{"formula": "Li2RhGa", "sg": "F-43m", "case": "+1.2% biaxial strain in the (001) plane", "xc": "N12", "remark": "doubtful: the differences between the cells may be largely numerical noise or rounding; without LO-TO splitting", "highest-frequency Γ mode without LO–TO splitting [cm⁻¹]": 480}
{"formula": "ReV8", "sg": "No. 139", "xc": "PET-OMat-S (machine-learned potential)", "remark": "without LO-TO splitting", "highest-frequency Γ mode without LO–TO splitting [cm⁻¹]": 285}
{"formula": "Mn2IrRu2PtAl2", "sg": "P-4m2", "xc": "SevenNet-0 (machine-learned potential)", "remark": "without LO-TO splitting", "highest-frequency Γ mode without LO–TO splitting [cm⁻¹]": 294}
{"formula": "Pt2TaTi5", "sg": "No. 115", "xc": "DFT-HSE06", "remark": "without LO-TO splitting", "highest-frequency Γ mode without LO–TO splitting [cm⁻¹]": 330}
{"formula": "ordered P2Te0.25Se2.75", "sg": "No. 1", "xc": "MACE-MPA-0+D3(BJ) (machine-learned potential)", "remark": "without LO-TO splitting", "highest-frequency Γ mode without LO–TO splitting [cm⁻¹]": 292}
{"formula": "AuPd2Sn", "sg": "No. 123", "xc": "DFT-HSE06", "remark": "without LO-TO splitting", "highest-frequency Γ mode without LO–TO splitting [cm⁻¹]": 185}
{"formula": "C22H18N2O2S4", "sg": "P21/c", "xc": "HSE06+D3(BJ)", "remark": "without LO-TO splitting", "highest-frequency Γ mode without LO–TO splitting [cm⁻¹]": 3219}
{"formula": "beta-brass (CuZn)", "sg": "No. 221", "case": "(111) in-plane biaxial strain of +1.5%, no out-of-plane cell relaxation", "xc": "DFT-PBEsol", "remark": "without LO-TO splitting", "highest-frequency Γ mode without LO–TO splitting [cm⁻¹]": 208}
{"formula": "CoNi4PdPt2Si4", "sg": "No. 38", "xc": "PET-OMat-S (machine-learned potential)", "remark": "without LO-TO splitting", "highest-frequency Γ mode without LO–TO splitting [cm⁻¹]": 461}
{"formula": "C6H10O3", "sg": "P32", "case": "at 2 GPa", "xc": "rVV10", "remark": "without LO-TO splitting", "highest-frequency Γ mode without LO–TO splitting [cm⁻¹]": 3273}
{"formula": "CdGeTe", "sg": "No. 156", "xc": "DFT (LDA)", "remark": "without LO-TO splitting", "highest-frequency Γ mode without LO–TO splitting [cm⁻¹]": 154}
{"formula": "AgGaO8Se2", "sg": "No. 12", "xc": "MACE-MPA-0 (machine-learned potential)", "remark": "without LO-TO splitting", "highest-frequency Γ mode without LO–TO splitting [cm⁻¹]": 843}
{"formula": "IrRu5TaTi", "sg": "No. 25", "xc": "DFT-PBEsol", "remark": "without LO-TO splitting", "highest-frequency Γ mode without LO–TO splitting [cm⁻¹]": 234}
{"formula": "SrRuO3", "sg": "P63mc", "xc": "DFT-PBEsol", "remark": "without LO-TO splitting", "highest-frequency Γ mode without LO–TO splitting [cm⁻¹]": 686}
{"formula": "Pb2MgSnTe4", "sg": "R3m", "xc": "PET-OMAD-S (machine-learned potential)", "remark": "without LO-TO splitting", "highest-frequency Γ mode without LO–TO splitting [cm⁻¹]": 202}
{"formula": "Ni3Ti", "sg": "No. 166", "xc": "MEAM (force field)", "remark": "without LO-TO splitting", "highest-frequency Γ mode without LO–TO splitting [cm⁻¹]": 326}
{"formula": "Ba2SnBi5", "sg": "I4mm", "xc": "DFT-r2SCAN", "remark": "without LO-TO splitting", "highest-frequency Γ mode without LO–TO splitting [cm⁻¹]": 112}
{"formula": "Sn2BiAsSe2S3", "sg": "Cm", "xc": "PET-OMat-S (machine-learned potential)", "remark": "without LO-TO splitting", "highest-frequency Γ mode without LO–TO splitting [cm⁻¹]": 313}
{"formula": "CoMo5Nb2", "sg": "No. 47", "xc": "DFT-PBEsol", "remark": "without LO-TO splitting", "highest-frequency Γ mode without LO–TO splitting [cm⁻¹]": 268}
{"formula": "CoSc4", "sg": "No. 87", "xc": "PET-OMat-S (machine-learned potential)", "remark": "without LO-TO splitting", "highest-frequency Γ mode without LO–TO splitting [cm⁻¹]": 236}
{"formula": "C20H20F6O4PS12", "sg": "No. 2", "case": "3 GPa", "xc": "rVV10", "remark": "without LO-TO splitting", "highest-frequency Γ mode without LO–TO splitting [cm⁻¹]": 3115}
{"formula": "La4GeZrO10", "sg": "Amm2", "xc": "MACE-MPA-0 (machine-learned potential)", "remark": "without LO-TO splitting", "highest-frequency Γ mode without LO–TO splitting [cm⁻¹]": 654}
{"formula": "Ga2PdSc2", "sg": "No. 127", "xc": "SevenNet-l3i5 (machine-learned potential)", "remark": "without LO-TO splitting", "highest-frequency Γ mode without LO–TO splitting [cm⁻¹]": 266}
{"formula": "Al2FePd", "sg": "No. 123", "case": "constrained to the FeNiAl2 lattice", "xc": "EAM (force field)", "remark": "without LO-TO splitting", "highest-frequency Γ mode without LO–TO splitting [cm⁻¹]": 313}
{"formula": "BaCu2Ru3", "sg": "No. 191", "xc": "DFT-PBEsol", "remark": "without LO-TO splitting", "highest-frequency Γ mode without LO–TO splitting [cm⁻¹]": 258}
{"formula": "MnScSi", "sg": "No. 129", "xc": "DFT (LDA)", "remark": "without LO-TO splitting", "highest-frequency Γ mode without LO–TO splitting [cm⁻¹]": 389}
{"formula": "Si8H19AlCl2N2", "sg": "P21", "xc": "rVV10", "remark": "without LO-TO splitting", "highest-frequency Γ mode without LO–TO splitting [cm⁻¹]": 2239}
{"formula": "Bi2MgZn2", "sg": "No. 164", "xc": "PET-OMAD-S (machine-learned potential)", "remark": "without LO-TO splitting", "highest-frequency Γ mode without LO–TO splitting [cm⁻¹]": 168}
{"formula": "alpha-sodium monouranate", "case": "[010], [100] shear strain component = +3%", "xc": "DFT-r2SCAN", "remark": "without LO-TO splitting", "highest-frequency Γ mode without LO–TO splitting [cm⁻¹]": 761}
{"formula": "InAlSe3", "sg": "Cmc21", "xc": "PET-OMAD-S+D3(BJ) (machine-learned potential)", "remark": "without LO-TO splitting", "highest-frequency Γ mode without LO–TO splitting [cm⁻¹]": 399}
{"formula": "Ni3S4Sn", "sg": "No. 215", "xc": "DFT-r2SCAN", "remark": "without LO-TO splitting", "highest-frequency Γ mode without LO–TO splitting [cm⁻¹]": 343}
{"formula": "RbZnCrF6", "sg": "P312", "xc": "PET-OMat-S (machine-learned potential)", "remark": "without LO-TO splitting", "highest-frequency Γ mode without LO–TO splitting [cm⁻¹]": 508}